Simulation summary

1. zinc-blende beryllium polonide, neutral Po interstitial (Po(i)), Po-rich environment, 32 atoms per supercell: r2SCAN meta-GGA E_f 6.7 eV
2. Ba5Ta4O15 in P-3m1, Mn substituting for Ta (3-fold site), 1 in 4: DFT (PBEsol) net spin magnetization integrated over the cell 2 Bohr magnetons, maximum spin magnetic moment on a single atom 1.558 Bohr magnetons
3. monoclinic B2CoNi4Pd in Pm: r2SCAN meta-GGA net spin moment 0.3 μB per atom
4. monoclinic GaInP2 in Cm: HSE06 hybrid DFT lattice parameter a 13.30 angstrom, lattice constant b 4.008 angstrom, cell length c 6.980 angstrom, density 4.466 g/cm3, mean distance to the closest neighbouring atom 2.414 angstrom, angle β between the conventional lattice vectors a and c 99.82 °